First-principles data

adsorbate-free (111) surface of CoSi<sub>2</sub> with Si/Co/Si as its top three atomic layers, surface Co atom (bonded to 7 Si, and to Zr of the adsorbate; 0.6 Å below the adsorbate-free surface's top heavy atom; one of 3 alike) beside intact adsorbed ZrCp(NMe2)3, θ = 0.91 nm⁻²
functional: PBEsol ΔSCF on r²SCAN+rVV10 geometries
remark: its lab check passed, but had no case like this; partly dissociated, with a bond stretched by over 18%
core-level Co 2p3/2 binding-energy shift (relative to the substrate's own line): -0.16 eV

pristine Co(0001), surface Co atom (bonded to 9 Co, and to O of the adsorbate; 0.1 Å below the adsorbate-free surface's top heavy atom; one of 2 alike) beside intact adsorbed MoOCl4, θ = 1.19 nm⁻²
functional: PBEsol ΔSCF on r²SCAN+rVV10 geometries
remark: its lab check passed, but had no case like this; at best metastable, as a reacted form is lower; about the mean of a spin-split line
core-level Co 2p3/2 binding-energy shift (relative to the substrate's own line): -0.08 eV

pristine W(110), Co atom (in C5H5Co; bonded to 5 C, and to 4 W of the surface) of the adsorbed product of the step Co(C5H5)(CO)* → Co(C5H5)* + CO* (earlier: CoCp(CO)2 dissociates at its bond to CO), θ = 0.88 nm⁻²
functional: RPBE ΔSCF on r²SCAN+rVV10 geometries
remark: not checked against measurements; the product may have lower forms; less sure for a transition metal in a compound
core-level Co 2p3/2 binding-energy shift (relative to Co bonded to 7 C in gaseous CoCp(CO)2, after adding the adsorbate-free surface's work function): -2.89 eV

HfO<sub>2</sub>(001) (monoclinic, clean surface), Co atom (bonded to 7 C, and to 2 Hf of the surface) of intact adsorbed CoCp(CO)2, θ = 0.95 nm⁻²
functional: PBEsol ΔSCF on r²SCAN+rVV10 geometries
remark: not checked against measurements; the surface is metastable, as it has a lower form; a bond of the surface opens; less sure for a transition metal in a compound
core-level Co 2p3/2 binding-energy shift (relative to Co bonded to 7 C in gaseous CoCp(CO)2): -1.33 eV

Ir(111)-(2×2) with 0.25 ML of O in fcc sites, Co atom (bonded to 3 C and N, and to 2 Ir of the surface) of intact adsorbed Co(CO)3(NO), θ = 0.98 nm⁻²
functional: RPBE ΔSCF on r²SCAN+rVV10 geometries
remark: not checked against measurements; partly dissociated, with a bond stretched by over 18%; at best metastable, as a reacted form is lower; less sure for a transition metal in a compound
core-level Co 2p3/2 binding-energy shift (relative to Co bonded to N and 3 C in gaseous Co(CO)3(NO), after adding the adsorbate-free surface's work function): -2.63 eV